DFT results

MACE-MPA-0 (machine-learned potential) gives Zn(Li) (next to 4 Li, 1 Na and 3 Sc) in NaLi6Sc in R-3m (1/24 substitution) a substitution energy of -0.8 eV. r²SCAN predicts that the (10-10) facet of hcp yttrium in P63/mmc (15.6 Å slab) has a density of electronic states g(E) within roughly 0.2 eV on either side of the Fermi level of 1.782 states/eV per atom. PBEsol predicts that HfMoN2 in P-6m2 has a cell parameter a of 3.605 angstrom, a unit-cell edge length c of 4.385 angstrom, a ρ_calc of 10.18 g/cm³, an average nearest-neighbor distance ⟨dNN⟩ of 2.081 angstrom and a shortest interatomic distance of 2.081 angstrom. PET-MAD-S 1.6 (machine-learned potential) predicts that the (100) surface of NiCu5 in C2/m (4.1 Å film) has a surface energy γ of 1.7 J m-2.